Calculated properties

At the DFT (LDA) level, IrPtB (P-3m1) shows a 1/α at 30.4 nm (TDDFT) of 10.8 nm, a 1/α at 58.4 nm (TDDFT) of 4.4 nm, a TD-DFT reflectivity R at λ = 30.4 nm of 2.81 % and a TD-DFT reflectivity R at λ = 58.4 nm of 33.7 %.
According to DFT (LDA), Cs2LiAlBr6 (Fm-3m) has a 1/α at 30.4 nm (TDDFT) of 106.1 nm, a 1/α at 58.4 nm (TDDFT) of 14.1 nm, a TD-DFT reflectivity R at λ = 30.4 nm of 0.44 %, a TD-DFT reflectivity R at λ = 58.4 nm of 9.8 % and a 1/e absorption depth at 30.4 nm normalised to that at 58.4 nm of 7.5.
According to DFT (LDA), Os2AlSi (P4/mmm) has a 1/α at 30.4 nm (TDDFT) of 29.8 nm, a 1/α at 58.4 nm (TDDFT) of 7.1 nm, a TD-DFT reflectivity R at λ = 30.4 nm of 0.98 % and a TD-DFT reflectivity R at λ = 58.4 nm of 35.0 %.
At the DFT-r2SCAN level, RuCu4Al7 (R-3m) shows a 1/α at 30.4 nm (TDDFT) of 37.0 nm, a 1/α at 58.4 nm (TDDFT) of 18.7 nm, a TD-DFT reflectivity R at λ = 30.4 nm of 0.31 % and a TD-DFT reflectivity R at λ = 58.4 nm of 6.2 %.
According to DFT (LDA), CrCl2 (P42/mnm) has a 1/α at 30.4 nm (TDDFT) of 157.2 nm, a 1/α at 58.4 nm (TDDFT) of 10.9 nm, a TD-DFT reflectivity R at λ = 30.4 nm of 0.21 %, a TD-DFT reflectivity R at λ = 58.4 nm of 9.2 % and a 1/e absorption depth at 30.4 nm normalised to that at 58.4 nm of 14.4.
According to DFT (LDA), MgBe2Cl6 (P-1) has a 1/α at 30.4 nm (TDDFT) of 324.3 nm, a 1/α at 58.4 nm (TDDFT) of 11.5 nm, a TD-DFT reflectivity R at λ = 30.4 nm of 0.35 %, a TD-DFT reflectivity R at λ = 58.4 nm of 9.4 % and a 1/e absorption depth at 30.4 nm normalised to that at 58.4 nm of 28.3.
According to DFT (LDA), CaBe2Ge2-type GdIr2Si2 has a 1/α at 30.4 nm (TDDFT) of 17.7 nm, a 1/α at 58.4 nm (TDDFT) of 10.0 nm, a TD-DFT reflectivity R at λ = 30.4 nm of 1.39 % and a TD-DFT reflectivity R at λ = 58.4 nm of 11.9 %.
At the DFT (LDA) level, Cu2CoSiS4 (I-42m) shows a 1/α at 30.4 nm (TDDFT) of 55.7 nm, a 1/α at 58.4 nm (TDDFT) of 13.5 nm, a TD-DFT reflectivity R at λ = 30.4 nm of 0.27 %, a TD-DFT reflectivity R at λ = 58.4 nm of 11.4 % and a 1/e absorption depth at 30.4 nm normalised to that at 58.4 nm of 4.1.
At the DFT (LDA) level, Ba4BiS5 (I4/m) shows a 1/α at 30.4 nm (TDDFT) of 72.9 nm, a 1/α at 58.4 nm (TDDFT) of 8.8 nm, a TD-DFT reflectivity R at λ = 30.4 nm of 0.36 %, a TD-DFT reflectivity R at λ = 58.4 nm of 8.9 % and a 1/e absorption depth at 30.4 nm normalised to that at 58.4 nm of 8.3.
According to DFT (LDA), LiAlCl4 (I-4) has a 1/α at 30.4 nm (TDDFT) of 479.4 nm, a 1/α at 58.4 nm (TDDFT) of 13.6 nm, a TD-DFT reflectivity R at λ = 30.4 nm of 0.24 %, a TD-DFT reflectivity R at λ = 58.4 nm of 6.5 % and a 1/e absorption depth at 30.4 nm normalised to that at 58.4 nm of 35.2.
At the DFT (LDA) level, NpHS (P-6m2) shows a 1/α at 30.4 nm (TDDFT) of 18.4 nm, a 1/α at 58.4 nm (TDDFT) of 16.1 nm, a TD-DFT reflectivity R at λ = 30.4 nm of 1.22 %, a TD-DFT reflectivity R at λ = 58.4 nm of 3.8 % and a 1/e absorption depth at 30.4 nm normalised to that at 58.4 nm of 1.1.
At the DFT-r2SCAN level, Ru2B3 (P63/mmc) shows a 1/α at 30.4 nm (TDDFT) of 21.4 nm, a 1/α at 58.4 nm (TDDFT) of 5.0 nm, a TD-DFT reflectivity R at λ = 30.4 nm of 1.44 % and a TD-DFT reflectivity R at λ = 58.4 nm of 35.8 %.